Computed values

Experiment gives SrCO3 (Pnma) a refractive index of 1.61 (at 589 nm) and a refractive index of 1.62 (aragonite type, average over the principal directions). Calculations on strontianite (SrCO3) (Pnma) with r²SCAN shifted to the HSE06 gap yield a refractive index at 589 nm (along a) of 1.54, a refractive index at 589 nm (along b) of 1.70 and a refractive index at 589 nm (along c) of 1.70.